Calculated properties

## freestanding Hf0.5Zr0.5O2 membrane with (111) faces and 8 cation layers, derived from the polar oIII polymorph (Pca2_1), polar axis c, Hf and Zr in alternate planes, with 4 H2O taken up on each face and 1 × (H⁺ taken off on the positive face and H⁺ added on the negative face) per 45 Å² cell
r2SCAN+rVV10 results
remark: not checked against measurements; some molecules are loosely bound and turn easily; sensitive to the arrangement of H; the k-mesh can miss a band edge
ionisation energy EI on the P+ side: 6.31 eV
ionisation potential at the negatively polarised face: 5.05 eV
electron affinity of the positive polar surface: 1.94 eV
depth of the conduction band minimum below the vacuum level of the negative polar face: 0.68 eV
theoretical band-gap energy (counting any surface states): 4.4 eV

## freestanding ZrO2 membrane with (001) faces and 6 cation layers, derived from the polar oIII polymorph (Pca2_1), polar axis c, at -1.5% biaxial strain, bare, faces named by its polarization as cut
HSE06 on r2SCAN+rVV10 geometries results
remark: not checked against measurements; the film left that phase as it relaxed, and what it became depends on the search; the k-mesh can miss a band edge
ionisation energy EI on the P+ side: 8.32 eV
ionisation potential at the negatively polarised face: 8.31 eV
electron affinity of the positive polar surface: 3.31 eV
depth of the conduction band minimum below the vacuum level of the negative polar face: 3.30 eV
theoretical band-gap energy (counting any surface states): 5.0 eV

## slab model of the antipolar orthorhombic Pbca HfO2 (201) surface (free-standing, 3 cation layers), indexed on a 10.0 × 5.2 × 5.0 Å cell, bare
one-shot HSE06 on r2SCAN+rVV10 orbitals and geometries results
remark: not checked against measurements; the film left that phase as it relaxed, and what it became depends on the search; the k-mesh can miss a band edge
two-surface average ionization energy (IE): 7.66 eV
electron affinity averaged over both surfaces: 1.96 eV
theoretical band-gap energy (counting any surface states): 5.7 eV